Calculated properties

| Formula | Symmetry | Theory | Remark | Alloy formation enthalpy from the I4̄2m parent compounds Li₃PS₄ and Li₃PSe₄ [meV atom⁻¹] |
|---|---|---|---|---|
| Li₃PSe₃S | Cm, no. 8 | HSE06 | doubtful: it includes the strain energy of another functional's geometry | 2.636 |